Computed values

amorphous Ta$_2$O$_5$ with 4.7 OH/nm², MoO2Cl2 adsorbed on a full inhibitor layer of aniline (bound by aniline + OH* → C6H6N* + H2O; 3.9 per nm²), 1.27 nm² of surface per supercell | r2SCAN+rVV10 (remark: one patch of a glass that a learned potential made; the slab has a lower form) | nearest-neighbour distance from the molecule's Mo to inhibitor C 3.37 Å | precursor Mo height above the top non-hydrogen atom of the undisturbed layer -0.5 Å | net QTAIM (Bader) charge of the adsorbed species -0.05 e